Simulation summary

According to r²SCAN, La2IrGa7 in P-4m2 has a width of the hyperbolic region of 0.00 eV and a mean interband ε″ (800–2500 nm) of 42.